Computed values

| compound | case | functional | remark | result |
|---|---|---|---|---|
| amorphous HfO2 between TaN(001) electrodes | Hf atom (bonded to 7 O at 2.01 to 2.71 Å and 1 N at 2.63 Å; 2.8 Å into the amorphous HfO2 from the electrode's outer plane) in a stack | PBEsol ΔSCF on r²SCAN geometries | atoms' shifts narrowly missed their lab check; one small model of the interface; a final state screened by an electron from the metal, up to 1 eV under the poorly screened one; the oxide's binding energies are probably too high | Hf 4f binding energy relative to gas-phase HfF4 (solid referenced to the Fermi level, gas to the vacuum level) -7.77 eV |
| amorphous In-Ga mixed oxide with a molar In-to-Ga ratio of 3:1 | O atom (bonded to 3 In; 3.22 Å from the defect) at interstitial H (charge -1; as H on metal; nearest metals In at 1.9 Å, In at 2.0 Å, In at 3.2 Å, In at 3.4 Å and In at 3.5 Å) | HSE06 on r²SCAN geometries | such values missed their lab check; a learned potential made the glass; usually not the lowest form at this charge | C_Q (e²qQ/h) of ¹⁷O 5.39 MHz |